DFT results

When the initial uptake of (2,4-dimethylpentadienyl)(ethylcyclopentadienyl)ruthenium with no inhibitor on bare Ru(0001) versus amorphous TiO2 with 4.1 OH per nm² (precursor at 10 Pa) is calculated with transition-state theory on rev-vdW-DF2//r2SCAN+rVV10 (no better than guessing on published processes) (remark: this method missed its lab check on sticking probabilities; first steps on ideal surfaces, not a film's selectivity; one patch of a glass that a learned potential made; the limits are for a further step that takes 1 s or no time; this approach missed its lab check on selectivity; uptake on Ru(0001) may be too high; uptake on TiO2 may be too low), the lower bound on log10(r_uptake on Ru(0001) / r_uptake on TiO2) at 150 °C is 2.2 and the upper limit of the common logarithm of the uptake rate on Ru(0001) divided by that on TiO2, 150 °C is 6.8.